{"compound": "4H-SiC", "space_group": "P6₃mc", "system": "carbon-site chlorine, 2b site, CN = 4 (Si), d_avg = 1.88 Å", "method": "r2SCAN", "remark": "this charge state isn't settled", "shortest Cl–Si bond length, q = +2 [Å]": 2.26, "off-center distance of the Cl dopant, charge state +2 [Å]": 0.01, "shortest Cl–Si bond length, q = 0 [Å]": 2.26, "off-center distance of the Cl dopant, charge state 0 [Å]": 0.02, "shortest Cl–Si bond length, q = -1 [Å]": 2.20, "off-center distance of the Cl dopant, charge state -1 [Å]": 0.01}
{"compound": "zircon (ZrSiO₄)", "system": "oxygen-site chlorine", "method": "HSE06", "shortest Cl–Si bond length, q = +1 [Å]": 2.05, "off-center distance of the Cl dopant, charge state +1 [Å]": 0.32, "shortest Cl–Zr bond length, q = -1 [Å]": 2.39, "off-center distance of the Cl dopant, charge state -1 [Å]": 0.24}
{"compound": "diamond cubic Si", "system": "substitutional chlorine", "method": "DD-RSH-CAM", "shortest Cl–Si bond length, q = 0 [Å]": 2.33, "off-center distance of the Cl dopant, charge state 0 [Å]": 0.58}
{"compound": "Si2ON2", "space_group": "Cmc21", "system": "Cl on O's site", "method": "DD-RSH-CAM", "remark": "this charge state isn't settled", "shortest Cl–Si bond length, q = -2 [Å]": 2.40, "off-center distance of the Cl dopant, charge state -2 [Å]": 1.94, "shortest Cl–Si bond length, q = -3 [Å]": 2.44, "off-center distance of the Cl dopant, charge state -3 [Å]": 1.97}